{"compound": "bare Ru(0001)", "system": "reaction Ta(NMe2)5 → Ta(NMe2)4* + NMe2* (dissociative adsorption), 1.01 nm² cell", "method": "r2SCAN+rVV10", "remark": "crowded by its periodic images", "TS bond length of the Ta–N bond that is cleaved [Å]": 2.73, "νi(TS), lower bound [cm-1]": 262}